We ran r²SCAN+U on Tl2CuCo3F12 in P1 and found that its splitting between the top valence band and the next same-spin band is 0.11 eV. We ran r²SCAN+rVV10 on AsPS3 in Ima2 and found that its E_above_hull is 155 meV/atom, its cohesive energy is 3.23 eV per atom and its density ρ is 1.98 g cm⁻³. When CaVP2O7 in P-1 is calculated with r²SCAN+U, the bulk modulus is 81 GPa. When chlorobenzoic acid in P2_1 is calculated with r²SCAN+rVV10, the nearest-neighbour bond length d(H–O) is 0.99 angstrom, the nearest-neighbour bond length d(C–H) is 1.08 angstrom, the nearest-neighbour bond length d(C–O) is 1.23 angstrom, the d_NN(C–C) is 1.38 angstrom and the nearest-neighbour bond length d(C–Cl) is 1.74 angstrom. We ran r²SCAN on Ce2Ni2Zn in Immm and found that its unscreened plasma frequency is 1.62 eV, its Fermi-surface rms average of v_F is 1.30 ×10⁵ m/s, its electrical resistivity times electron MFP is 28.7 ×10⁻¹⁶ Ω m², its minimum unscreened plasma frequency is 1.48 eV, its highest plasma frequency ω_p in any direction is 1.79 eV and its electrical resistivity times electron mean free path (ρ·λ) for transport along the best axis is 25.0 ×10⁻¹⁶ Ω m². When Ca3Au2Zn in P4/mmm is calculated with r²SCAN, the Au 5d PDOS per atom integrated over occupied states is 9.9, the E_F-referenced center of mass of the occupied Au 5d partial DOS is -4.69 eV, the Zn 3d PDOS per atom integrated over occupied states is 10 and the E_F-referenced center of mass of the occupied Zn 3d partial DOS is -7.22 eV. When Fr3Al2H9 in P6_3/mmc is calculated with r²SCAN, the V_zz(Al) is 1.07 ×10²¹ V/m², the electric field gradient asymmetry η at the aluminum nucleus is 0.00, the absolute value of eQV_zz/h at the aluminum nucleus is 3.80 MHz and the position of the highest-frequency peak in the aluminum NQR spectrum is 1.14 MHz. When Sr2Ru2Ga2C in C2/m is calculated with r²SCAN, the ħω_p (intraband, unscreened) is 2.90 eV, the minimum unscreened plasma energy over polarizations is 1.96 eV, the energy of the lowest-lying plasmon is 13.58 eV, the solar-weighted absorptance of an optically thick sample is 52 %, the luminous transmittance T_lum for a 10 nm thin film is 35 % and the energy width ΔE of the hyperbolic window is 0.00 eV. We ran r²SCAN on NbCo3Ga2 in P4/mmm and found that its niobium 4d density of states at the Fermi energy per eV per niobium atom is 0.68, its cobalt 3d density of states at the Fermi energy per eV per cobalt atom is 0.44, its gallium 4s density of states at the Fermi energy per eV per gallium atom is 0.014 and its gallium 4p density of states at the Fermi energy per eV per gallium atom is 0.11. When Zr2SnSb2 in P4/mbm is calculated with r²SCAN, the unscreened plasma frequency is 3.00 eV, the Fermi-surface rms average of v_F is 4.00 ×10⁵ m/s, the electrical resistivity times electron MFP is 24.8 ×10⁻¹⁶ Ω m², the minimum unscreened plasma frequency is 2.66 eV, the highest plasma frequency ω_p in any direction is 3.57 eV and the electrical resistivity times electron mean free path (ρ·λ) for transport along the best axis is 21.0 ×10⁻¹⁶ Ω m². We ran r²SCAN on Ca5Ag2Bi in I4/mcm and found that its density of states at the Fermi level is 0.50 per eV per atom. When TlAg2SbCl6 in R-3 is calculated with r²SCAN+rVV10, the volume per atom is 27.9 Å³/atom. When TiMo7 in R-3m is calculated with r²SCAN, the reflectance trough wavelength is 400 nm and the R_min at the reflectivity dip is 55 %. When MoB2O6 in C2 is calculated with r²SCAN, the volume per atom is 10.8 Å³/atom. When Ni3Te2 in P2_1/m is calculated with r²SCAN, the density of states at the Fermi level is 0.74 per eV per atom. We ran r²SCAN on NiPd2 in I4/mmm and found that its density of states at the Fermi level is 0.84 per eV per atom. When Y4ZrRh3 in I4/mcm is calculated with r²SCAN, the unscreened plasma frequency is 2.05 eV, the Fermi-surface rms average of v_F is 2.09 ×10⁵ m/s, the electrical resistivity times electron MFP is 26.7 ×10⁻¹⁶ Ω m², the minimum unscreened plasma frequency is 2.01 eV, the highest plasma frequency ω_p in any direction is 2.07 eV and the electrical resistivity times electron mean free path (ρ·λ) for transport along the best axis is 26.5 ×10⁻¹⁶ Ω m². When Eu2CmTaO6 in P2_1/c is calculated with r²SCAN, the volume per atom is 14.4 Å³/atom. When BaAgAl2Sn in I4mm is calculated with r²SCAN, the lightness (L*) is 80, the a* value is 2, the CIELAB b* is -1 and the chroma (C*_ab) is 3. When BaZn6Ga12 in R-3m is calculated with r²SCAN, the volume-normalised absorption cross-section of a small spherical particle in water over 400–700 nm is 6.8 μm²/μm³ and the volume-normalised absorption cross-section of a small spherical particle in water over 700–1350 nm is 1.6 μm²/μm³. We ran r²SCAN+U on Sr3V2O6 in P-1 and found that its shear modulus is 51.2 GPa, its Young's modulus E is 135 GPa, its Poisson's ratio is 0.32, its density ρ is 5.25 g cm⁻³, its bulk modulus is 121 GPa and its universal elastic anisotropy index is 2.0. We ran r²SCAN on K2Ta2O3F6 in Pnma and found that its electron band mass is 2.50 m_0. We ran r²SCAN on Zr3CoAl3Si2 in P-62m and found that its μ_Zr is 0.08 μB and its μ_Co is 0.95 μB. When HfZrSi in P-62m is calculated with r²SCAN, the mean atoms-in-molecules (AIM) charge on Hf is 0.91 e, the mean atoms-in-molecules (AIM) charge on Zr is 1.16 e and the mean atoms-in-molecules (AIM) charge on Si is -2.06 e. We ran HSE06 on RbCeZn2Cl8 in R-3 and found that its calculated E_gap is 4.86 eV. We ran r²SCAN on Sr2RhPtAl4 in Amm2 and found that its energy width ΔE of the hyperbolic window is 0.00 eV and its mean imaginary part of the interband dielectric function from 800 to 2500 nm is 30. When SrMg2Ag2 in I4/mmm is calculated with r²SCAN, the real part of the dielectric constant at a wavelength of 633 nm is -17 and the Im(ε) at 633 nm is 7.4. We ran r²SCAN+U+rVV10 on Li2MnSnCl8 in P2/m and found that its hole mass 2° off [101] is 6.4 m_0 and its hole mass 5° off [10−1] is 50 m_0. We ran r²SCAN+rVV10 on RbK2InI4 in P2/m and found that its volume per atom is 44.0 Å³/atom. When Ni2AlSi in P4/mmm is calculated with r²SCAN, the V_zz(Ni) is -0.80 ×10²¹ V/m², the electric field gradient asymmetry η at the nickel nucleus is 0.00, the absolute value of eQV_zz/h at the nickel nucleus is 3.12 MHz, the position of the highest-frequency peak in the nickel NQR spectrum is 1.56 MHz, the V_zz(Al) is 0.27 ×10²¹ V/m² and the electric field gradient asymmetry η at the aluminum nucleus is 0.00. We ran r²SCAN on Sc5Sn2Ge2 in Cmce and found that its density of states at the Fermi level is 0.35 per eV per atom. We ran r²SCAN+U on CuSn(BO3)2 in P-1 and found that its highest spin moment in any atom-centred sphere is 0.77 μB.